Calculated properties

## a free-standing (110) film of 4 cation layers cut from rutile (P42/mnm) GeO2, 2×1 cell, with 2 × (O replaced by NH) on each face per 36 Å² cell
r²SCAN+rVV10 results
remark: not checked against measurements
change from the bulk in the spacing between cation layers 1 and 2 (counted from the surface, mean of both faces): 0.0 %
change from the bulk in the spacing between cation layers 2 and 3 (counted from the surface, mean of both faces): 0.5 %

## gaseous Cu(C8H15N2)2 (C8H15N2 has SMILES CC[N-]C(C)=CC(C)=NC), from the crystal with space group P-1, 4 formula units per primitive cell
r²SCAN on an unrelaxed geometry taken from a crystal results
energy of the S = 3/2 state relative to the S = 1/2 state: 248 kJ/mol

## Co [P63/mmc, hexagonal], O interstitial (O_i), ferromagnetic, p(O2) = 1 bar, assuming no compound formation
PBEsol on rescaled RPBE geometries results
remark: the same calculation in RPBE missed its lab check on heats of solution
log10 of the solubility in O atoms per host atom (100 °C): -3.3
log10 of the solubility in O atoms per host atom (400 °C): -3.9
log10 of the solubility in O atoms per host atom (800 °C): -4.2

## wurtzite-structure Ga0.75Sc0.25N with 2.08% of its cation sites occupied by In, zero stress, one Ga35Sc12InN48 special quasirandom structure (SQS)
r²SCAN+rVV10 results
remark: this method missed its lab check
optical permittivity perpendicular to c: 5.71
optical permittivity along c: 5.86

## N replacing O in the TaN(001) / a-HfO2 / TaN(001) stack with 4.8 O atoms per nm² in excess, amorphous HfO2 region, 9.0 Å away from the last atomic plane of the electrode at interface 1, bonded to 3×Hf, 8.0×10¹³ cm⁻²
DFT (r2SCAN) results
remark: one site in one model; not checked against measurements
formation energy at the electrode's Fermi level (against N2 molecules and O2 molecules): 3.52 eV

## clean Cu(111), reaction Hf(NO3)4 → HfN4O12* (with its ring open) at a full inhibitor layer of butanethiol (bound by BuSH → C4H9S* + ½ H2; 6.1 per nm²), 1.48 nm² of surface per supercell
r²SCAN+rVV10 results
remark: a surface atom is drawn up, over an unknown barrier; an unconfirmed saddle
Bader charge of the reacting Cu atom at the transition state: 0.61 e
Bader charge of the reacting O atom at the transition state: -0.96 e
Bader charge of the reacting N atom at the transition state: 0.56 e

## amorphous Si4O5N2, one H2 molecule, at one cell's bottleneck, in a ring of 7 Si, 3 N and 4 O atoms, centred 2.16 Å from the nearest atom of the undisturbed glass, closest contact H to O 2.17 Å
r²SCAN+rVV10 results
remark: a learned potential made the glass; the top is approximate, as no saddle converged
length of the hop over the barrier: 3.4 Å
largest net move of an atom of the glass in the hop over the barrier: 0.3 Å
barrier of that single hop from its shallower side (at coarser settings): 0.03 eV
barrier of that single hop from its deeper side (at coarser settings): 0.66 eV

## 211 MAX phase Nb2AlC, (0001) surface orientation, in-plane transport direction orthogonal to [11-20], no grain boundaries, purely diffuse surface scattering
r²SCAN + a Boltzmann size-effect model results
remark: not checked against measurements; its bulk resistivity comes from a calculation that missed its lab check
square-wire resistivity at 295 K (5 nm wide): 27.9 μΩ cm
square-wire resistivity at 295 K (10 nm wide): 19.8 μΩ cm
square-wire resistivity at 295 K (20 nm wide): 15.7 μΩ cm

## gaseous bis(ethylcyclopentadienyl)ruthenium (Ru(EtCp)2), C atom (bonded to 3 H and C; one of 2 alike), free molecule
r²SCAN+rVV10 results
bond length C-H: 1.09 Å
bond length C-C: 1.52 Å

## the gas-phase reaction CH3CH(CH3)OH → CH3CHCH2 + H2O
optB88-vdW//PBE0-D3(BJ) results
remark: the same calculation in ωB97M-V missed its lab check on main-group barriers
activation enthalpy at 298 K (one step): 232.7 kJ/mol

## CH3 on Ru(0001), slab area 1.02 × 10⁻¹⁴ cm² per cell
optB88-vdW//rev-vdW-DF2 results
mean adsorption energy per adsorbate (negative if bound) (8.8 per nm²): -2.04 eV
mean adsorption energy per adsorbate (negative if bound) (9.8 per nm²): -1.89 eV
mean adsorption energy per adsorbate (negative if bound) (11.8 per nm²): -1.54 eV

## third transition state in the aqueous cleavage of the Si-O bond of Si(OH)2F-OSiH3 (a cluster model of SiO2) by NH2OH (by its O), 3 further explicit waters, etchant at 1 mol/L, associative path; at this point: Si-O breaks
ωB97M-V/SMD//B3LYP-D4 results
Si-O Wiberg bond order (bond to the leaving group): 0.19
intrinsic atomic orbital charge on the central Si: 1.94 e
intrinsic atomic orbital charge on the leaving O: -0.87 e